Relaxed structures from a DFT study of interstitial O near the interface of SiO2 on Si0.5Ge0.5(001) strained to Si

They can include metastable forms and reference structures, such as a clean host or a free molecule. Learned potentials proposed many of the starting structures, and made any amorphous part.

A periodic cell (Ge88H12O139Si178, charge -2), relaxed in HSE06:
417
Lattice="10.8886 10.8886 0 -10.8886 10.8886 0 0.5626 0.159 30.5215" pbc="T T T"
O -8.038 8.133 0.204
O 2.881 8.156 0.154
O -2.505 2.669 0.282
O -2.449 13.653 0.35
Si -6.99 9.398 0.509
Si 1.717 7.068 0.588
Si 3.951 9.316 0.635
Si -3.539 12.464 0.643
Si -6.434 15.032 0.563
Si 4.429 15.054 0.628
Si 1.689 17.975 0.619
Si -1.736 9.089 0.721
Si -9.485 12.107 0.743
Si 1.325 12.119 0.692
Si -3.391 7.344 0.779
Si 7.3 12.422 0.782
Si -3.345 18.243 0.796
Si -1.702 20.004 0.777
Si -1.438 3.785 0.867
Si -1.389 14.749 0.926
Si 2.841 5.374 1.84
Ge 5.64 8.222 1.947
Ge -5.301 8.277 1.874
Si 2.827 16.294 1.88
Si -2.58 5.496 2.018
Ge 0.141 8.213 1.953
Si -2.617 10.823 2.047
Si 2.808 10.867 2.006
Ge -5.153 13.64 1.981
Ge 0.151 19.117 2.021
Si -8.067 10.822 2.061
Si 8.306 10.824 2.14
Ge 5.723 13.678 2.053
Si -2.566 16.413 2.079
Ge 0.134 2.618 2.162
Ge 0.157 13.528 2.19
Ge -6.657 6.8 3.29
Ge 4.217 6.753 3.297
Ge -6.664 12.273 3.343
Si 1.558 4.074 3.373
Ge -1.169 6.79 3.435
Si -4.007 9.547 3.428
Si 1.492 9.533 3.419
Ge 4.215 12.276 3.361
Si 1.578 14.971 3.405
Si -3.872 4.155 3.481
Si 6.894 9.55 3.487
Si -9.401 9.556 3.484
Ge -1.273 12.151 3.514
Si -3.888 15.012 3.451
Ge -1.167 17.704 3.49
Ge 9.644 12.168 3.573
Si 2.881 8.164 4.738
Ge 0.193 5.386 4.833
Si -8.005 8.166 4.761
Si -2.586 8.208 4.776
Ge -5.335 10.894 4.841
Si -2.567 13.642 4.84
Si 2.9 13.65 4.813
Si -7.986 13.651 4.785
Ge -5.33 16.303 4.821
Ge 5.549 16.335 4.822
Si -2.587 19.093 4.833
Si -2.567 2.767 4.862
Ge 0.137 10.805 4.899
Ge 5.538 10.896 4.864
Ge 0.198 16.276 4.859
Ge 0.136 21.696 4.96
Si -1.214 4.073 6.248
Ge -3.909 6.825 6.21
Ge 1.576 6.801 6.212
Si -6.719 9.521 6.204
Si 4.157 9.508 6.206
Ge -9.329 12.269 6.228
Ge -3.918 12.267 6.239
Ge 1.542 12.253 6.215
Si -1.221 14.949 6.241
Si -6.699 14.977 6.235
Si 4.205 14.982 6.241
Ge -3.92 17.693 6.225
Ge 1.584 17.692 6.231
Si -1.278 9.489 6.259
Ge 6.966 12.275 6.251
Si -1.289 20.389 6.304
Si -2.577 5.412 7.612
Ge -5.31 8.215 7.623
Ge 0.146 8.165 7.623
Ge 5.567 8.205 7.627
Si 2.842 10.843 7.623
Si -8.033 10.85 7.628
Si -2.591 10.862 7.647
Ge -5.303 13.656 7.641
Si -2.578 16.285 7.618
Ge 0.147 19.052 7.64
Ge 0.16 2.744 7.661
Si 2.875 5.42 7.654
Si 8.282 10.87 7.672
Ge 0.154 13.622 7.656
Ge 5.587 13.661 7.654
Si 2.88 16.304 7.662
Ge -1.238 6.773 9.029
Si -3.936 9.542 9.047
Si 1.51 9.516 9.033
Ge 4.178 12.247 9.009
Ge -6.703 12.253 9.015
Si -3.903 14.973 9.046
Si 1.545 14.956 9.049
Si 6.994 14.982 9.047
Ge -1.243 17.655 9.033
Si 1.515 20.412 9.035
Si 1.546 4.079 9.053
Ge 4.199 6.815 9.069
Si 6.936 9.538 9.054
Ge -1.256 12.239 9.069
Ge 9.633 12.251 9.074
Ge 4.211 17.707 9.064
Si 2.882 2.745 10.449
Si -2.592 8.168 10.398
Si 8.288 8.165 10.399
Ge -5.329 10.894 10.444
Ge 5.545 10.89 10.448
Si 2.88 13.624 10.447
Ge 0.146 16.268 10.449
Ge 0.149 5.388 10.453
Si 2.84 8.209 10.461
Ge 0.14 10.834 10.466
Si -2.594 13.641 10.476
Si 8.297 13.651 10.481
Ge -5.279 16.303 10.463
Ge 5.614 16.306 10.463
Si 2.847 19.099 10.455
Ge 0.141 21.73 10.465
Si -1.292 9.482 11.813
Si 9.592 9.486 11.803
Si -6.728 9.582 11.845
Si 4.221 14.959 11.85
Ge 1.538 17.662 11.849
Si -1.231 4.077 11.879
Si 4.219 4.076 11.858
Ge -3.88 6.808 11.87
Ge 1.534 6.779 11.863
Si 4.154 9.578 11.854
Ge -9.331 12.241 11.852
Ge 1.56 12.23 11.852
Ge -3.974 12.286 11.887
Ge 6.907 12.29 11.88
Si -1.237 14.96 11.874
Ge -3.889 17.696 11.873
Ge 0.059 8.121 13.225
Ge -5.319 8.244 13.183
Ge 5.563 8.241 13.196
Si -2.661 10.798 13.182
Si 8.222 10.802 13.172
Ge 0.166 13.606 13.244
Ge 0.058 19.008 13.203
Ge 0.169 2.726 13.256
Si -2.548 5.413 13.293
Si 2.914 5.408 13.262
Si -8.026 10.89 13.322
Si 2.858 10.882 13.332
Si -2.553 16.3 13.289
Si 2.912 16.288 13.25
Ge -5.342 13.683 13.373
Ge 5.542 13.681 13.375
Ge -1.277 12.134 14.51
Ge 9.599 12.14 14.506
Si 1.451 20.338 14.544
Si 1.585 4.069 14.645
Ge 4.252 6.854 14.638
Si 1.454 9.449 14.571
Si 1.579 14.945 14.631
Ge 4.256 17.738 14.612
Si -3.989 9.531 14.656
Si 6.904 9.537 14.654
Si -3.88 15.033 14.736
Si 7.009 15.031 14.733
Ge -1.262 6.781 14.772
Ge -6.73 12.286 14.829
Ge 4.154 12.281 14.834
Ge -1.257 17.671 14.756
Si 0.037 10.716 15.884
Si 10.934 10.726 15.861
Si 2.79 8.17 15.992
Si -2.528 13.539 15.952
Si 8.359 13.545 15.964
Si 2.788 19.054 15.95
Ge 0.241 5.381 16.085
Ge -5.082 5.711 16.107
Ge 5.814 5.715 16.124
Si -2.667 8.224 16.086
Si 8.245 8.238 16.073
Ge 0.235 16.258 16.063
Si 3.009 3.002 16.22
Ge -5.282 10.871 16.171
Ge 5.614 10.876 16.173
Si 2.981 13.873 16.22
O 1.075 0.886 16.579
O 1.056 11.74 16.649
Si -0.818 3.606 17.233
Si -0.824 14.492 17.225
Si 4.212 15.483 17.329
Si 4.224 4.608 17.366
Si 1.812 6.578 17.412
Si -6.923 9.586 17.35
Si 3.987 9.596 17.375
Si -1.483 9.736 17.359
Si 9.425 9.754 17.353
Si -3.587 12.05 17.406
Si 7.302 12.054 17.422
Si 1.817 17.46 17.363
Si 0.8 2.006 17.716
O 2.288 2.662 17.706
O 2.266 13.549 17.713
Ge -3.975 7.166 17.789
Ge 6.949 7.175 17.779
Si 0.777 12.891 17.756
O 3.058 5.638 17.913
O -2.488 10.929 17.894
O 8.412 10.938 17.898
O 3.057 16.522 17.88
H -7.84 10.547 18.021
H 3.081 10.56 18.057
H -1.253 4.008 18.582
O 5 14.843 18.596
O -5.879 14.865 18.641
H -1.264 14.918 18.563
O 1.083 7.197 18.727
O -0.917 8.935 18.669
O -4.091 12.911 18.691
O 6.787 12.888 18.725
O 1.098 18.097 18.672
O -0.905 19.836 18.665
Si -5.597 8.527 18.904
Si 5.351 8.546 18.904
O 0.343 1.23 19.053
O 0.296 12.163 19.11
O -3.371 4.456 19.421
Si -4.569 14.289 19.386
Si 6.286 14.28 19.384
O -3.347 15.365 19.414
Si -0.251 18.555 19.421
O -1.314 6.399 19.458
Si -0.282 7.662 19.454
O -1.284 17.296 19.452
Si -2.891 6.003 19.661
O -5.022 9.822 19.737
O 5.961 9.836 19.731
Si -2.862 16.907 19.659
O -6.177 7.487 20.034
O 4.786 7.522 20.057
Si 0.08 1.24 20.643
Si -0.022 12.107 20.694
O 0.09 8.145 20.944
O -5.023 13.976 20.881
O 5.769 14.006 20.869
O 0.176 19.033 20.899
O -1.602 12.004 21.034
O 9.381 12.071 21.004
O 0.728 2.597 21.194
O -3.143 6.294 21.243
Si 5.681 10.398 21.231
O -10.143 10.77 21.23
O -3.109 17.212 21.24
Si -5.271 10.356 21.258
O 0.683 10.752 21.252
O -6.209 11.664 21.335
O 4.68 11.655 21.283
O 0.604 13.453 21.305
Si -6.366 7.618 21.647
O -7.581 13.84 21.571
O 3.218 13.772 21.63
Si 4.612 7.662 21.668
O -3.843 10.736 21.843
O 7.09 10.883 21.824
Si -6.119 13.215 21.786
Si 4.706 13.197 21.775
O 1.649 4.96 21.925
Si 0.028 9.433 21.931
Si 0.092 20.32 21.873
O 3.091 7.256 22.016
O -6.051 9.161 22.038
O 3.019 18.035 21.987
Si 1.832 3.342 22.101
O 4.983 9.193 22.063
O 9.405 9.713 22.131
Si 8.641 11.137 22.115
O 1.543 15.748 22.086
Si -2.336 11.136 22.232
Si 1.75 14.13 22.215
O -1.514 9.729 22.284
O -5.351 6.675 22.46
O 5.585 6.684 22.488
Si -3.871 6.088 22.686
Si -3.81 17 22.697
Si 2.389 6.062 22.851
Si 2.341 16.888 22.913
O -3.924 4.529 23.129
O -3.843 15.45 23.149
O 0.845 9.121 23.279
O 5.28 13.345 23.276
O -5.59 13.411 23.292
O 0.853 20.03 23.25
O 8.783 11.843 23.546
O 1.541 2.836 23.602
O 3.532 5.245 23.638
O -2.3 11.946 23.575
O 1.678 13.564 23.718
O 3.524 16.109 23.671
O -3.149 6.906 23.873
O -3.094 17.874 23.856
O 1.405 6.674 23.96
O 1.388 17.588 24.003
Si -4.588 14.377 24.137
Si 6.226 14.357 24.117
H 0.857 13.383 24.185
H 1.979 3.253 24.348
Si 0.699 8.035 24.462
Si 0.732 18.982 24.475
O -0.831 7.679 24.713
O -0.811 18.709 24.776
O 7.286 13.463 24.943
Si 8.163 12.112 25.004
O -3.6 13.5 25.01
Si 3.99 5.121 25.175
Si -2.256 7.153 25.2
Si -2.662 12.157 25.225
O -5.494 15.25 25.161
O 5.349 15.165 25.196
Si 3.961 15.991 25.213
Si -2.24 18.145 25.207
O -3.503 10.7 25.341
O 7.251 10.837 25.443
O -1.057 12.504 25.555
O 2.791 4.244 25.841
O 4.139 6.583 25.833
O 1.358 8.596 25.805
O 4.209 17.469 25.798
O 1.439 19.592 25.765
O -2.084 5.741 25.997
O 9.414 12.336 25.996
O 2.781 15.225 25.965
O -2.091 16.755 26.017
O -2.868 8.264 26.192
O 7.993 8.397 26.16
O -5.348 8.825 26.195
O 5.481 8.878 26.171
H 2.807 10.602 26.316
Si -3.886 9.524 26.381
Si 6.925 9.583 26.42
H -7.961 10.63 26.428
O 0.858 2.656 26.677
O 0.795 13.606 26.79
Si -6.233 7.669 26.908
Si 4.614 7.704 26.898
Si 2.169 9.432 26.926
Si -8.641 9.447 26.959
Si -0.639 2.211 27.141
Si 2.135 3.535 27.138
O -2.743 12.391 27.108
Si -0.793 13.079 27.062
Si 2.058 14.475 27.189
O -1.44 3.579 27.502
Si -1.833 5.157 27.484
O -7.563 8.363 27.519
O 3.308 8.421 27.519
O -1.428 14.556 27.452
Si -1.842 16.099 27.481
O -7.627 13.484 27.797
O -3.851 10.189 27.857
O 6.942 10.182 27.931
O 3.196 13.526 27.858
O 5.4 15.042 27.946
O -5.62 15.222 27.877
O -5.386 6.834 28.024
O 5.51 6.958 28.029
O -5.199 12.582 27.998
O -0.599 6 28.146
O 1.175 9.902 28.105
O 1.169 20.808 28.078
O 1.703 4.691 28.169
Si -3.795 11.781 28.19
O 1.701 15.657 28.236
O -0.64 16.956 28.192
O -3.187 5.35 28.338
O -0.478 11.993 28.27
O 5.442 12.359 28.29
O -3.225 16.29 28.31
O -0.47 1.144 28.351
Si -6.161 13.776 28.42
Si 4.632 13.737 28.533
Si -4.774 5.458 28.606
Si -4.803 16.432 28.58
Si 0.168 10.748 29.045
Si 6.199 11.126 29.015
Si 0.644 5.507 29.065
Si 11.111 10.751 29.082
Si 0.619 16.467 29.092
O -0.921 9.709 29.673
O 9.999 9.754 29.73
O -3.327 12.024 29.716
O 1.467 6.704 29.776
O 5.136 10.22 29.838
O -5.952 10.406 29.84
O 1.402 17.683 29.812
H -3.073 7.225 29.871
H -3.053 18.131 29.891
O 7.29 11.783 30.003
O -6.324 14.037 30.015
O 4.463 14.052 30.118
O 0.018 4.51 30.156
O 5.817 5.437 30.188
H 2.515 13.153 30.23
O 0.032 15.483 30.213
O 5.836 16.273 30.213
H 2.624 2.302 30.342
O 0.938 11.248 30.381
O -9.85 11.263 30.368
